An S atom (bonded to 3 Mo at 2.36 to 2.37 Å; 3.2 Å from the defect's centre; 1.5 Å into the monolayer MoS2 from the other interface) at an S vacancy (charge -1; spin moment 1 μB; 1.6 Å into the monolayer MoS2 from the interface) in a stack of monolayer MoS<sub>2</sub> capped with amorphous Al<sub>2</sub>O<sub>3</sub> was studied in PBEsol ΔSCF on HSE06+D3(BJ) geometries (remark: atoms' shifts narrowly missed their lab check; one small model of the interface), where its initial-state part of the S 2p shift (relative to the mean line inside the monolayer MoS2 without the defect) equals -0.63 eV and its final-state (screening) part of the S 2p shift (relative to the mean line inside the monolayer MoS2 without the defect) equals 0.15 eV.